Computed values

- TaMnRhAl in F-43m: PBE density 10.74 g/cm3, average nearest-neighbour interatomic distance 2.638 Å, lattice constant a 6.093 Å, ⟨dNN⟩ (Rh site, 8-fold coordination) 2.638 Å
- CaGaScN2 in R3m: PBEsol density 4.373 g/cm3, average nearest-neighbour interatomic distance 2.168 Å, lattice constant a 3.255 Å, cell length c 22.69 Å, ⟨dNN⟩ (Ga site, 3-fold coordination) 2.118 Å
- SiNbAlC in P-3m1: PBEsol density 4.947 g/cm3, average nearest-neighbour interatomic distance 2.277 Å, lattice constant a 3.020 Å, cell length c 13.60 Å, ⟨dNN⟩ (Si site, 3-fold coordination) 2.096 Å
- Li2TaNbO6 in C2/c: LDA density 5.587 g/cm3, average nearest-neighbour interatomic distance 1.969 Å, lattice constant a 4.992 Å, b lattice parameter 9.522 Å, cell length c 9.864 Å, conventional-cell β 103.3 deg
- c-BP: PBEsol density 3.004 g/cm3, average nearest-neighbour interatomic distance 1.957 Å, lattice constant a 4.521 Å, ⟨dNN⟩ (P site, 4-fold coordination) 1.957 Å; vs experimental value: density 2.9 g/cm³ (sphalerite, low-temperature form), a = 4.538 Å (zincblende, 298 K)
- Ba2SrHf3O9 in P4/mmm: PBE density 7.894 g/cm3, average nearest-neighbour interatomic distance 2.255 Å, lattice constant a 4.180 Å, cell length c 12.54 Å, ⟨dNN⟩ (Sr site, 12-fold coordination) 2.925 Å
- AgAl3 in P4/mmm: PBE density 4.674 g/cm3, average nearest-neighbour interatomic distance 2.861 Å, lattice constant a 2.878 Å, cell length c 8.099 Å, ⟨dNN⟩ (Ag site, 12-fold coordination) 2.863 Å
- HfWO5 in I4mm: r²SCAN density 5.473 g/cm3, average nearest-neighbour interatomic distance 1.867 Å, lattice constant a 5.288 Å, cell length c 9.597 Å, ⟨dNN⟩ (Hf site, 5-fold coordination) 2.002 Å
- PbZrO3 in P4mm: rev-vdW-DF2 density 7.846 g/cm3, average nearest-neighbour interatomic distance 2.150 Å, lattice constant a 4.146 Å, cell length c 4.266 Å, average distance from the Zr site to its first coordination shell 1.988 Å; vs experimental value: PbZrO3 (Pbam): density 8.3 g/cm³
- CuSnO3 in R-3: LDA density 7.002 g/cm3, average nearest-neighbour interatomic distance 2.018 Å, lattice constant a 5.254 Å, cell length c 13.70 Å, ⟨dNN⟩ (Cu site, 6-fold coordination) 2.082 Å
- sphalerite (ZnS): PBEsol density 4.205 g/cm3, average nearest-neighbour interatomic distance 2.321 Å, lattice constant a 5.359 Å, ⟨dNN⟩ (S site, 4-fold coordination) 2.321 Å; vs experimental value: density 4.09 g/cm³ (α, cubic, 293 K), a = 5.406 Å (zincblende)
- BaCaTi2O6 in Fm-3m, (001) plane strained biaxially by -2.4%: PBEsol density 5.255 g/cm3, average nearest-neighbour interatomic distance 2.087 Å, minimum first-shell distance around Ba 2.705 Å, longest Ba bond length in the first coordination shell 2.762 Å, out-of-plane strain ε⊥ for the (001) orientation 1.658 %
- GaSBr in Pmmn: rev-vdW-DF2 density 4.361 g/cm3, average nearest-neighbour interatomic distance 2.460 Å, lattice constant a 3.554 Å, b lattice parameter 5.086 Å, cell length c 7.656 Å, ⟨dNN⟩ (Ga site, 6-fold coordination) 2.508 Å
- Cu2SnO4 in Fd-3m: PBE density 6.250 g/cm3, average nearest-neighbour interatomic distance 2.045 Å, lattice constant a 8.700 Å, ⟨dNN⟩ (Cu site, 6-fold coordination) 2.097 Å
- c-ZrO2: PBEsol density 6.341 g/cm3, average nearest-neighbour interatomic distance 2.188 Å, lattice constant a 5.054 Å, minimum Zr–neighbor distance d_min 2.188 Å; vs experimental value: density 5.9 g/cm³ (cubic, stabilised with CaO), a = 5.065 Å (cubic)
- ScCo6AsP3 in P-6m2: PBE density 7.191 g/cm3, average nearest-neighbour interatomic distance 2.293 Å, lattice constant a 6.597 Å, cell length c 3.471 Å, average distance from the Co site to its first coordination shell 2.445 Å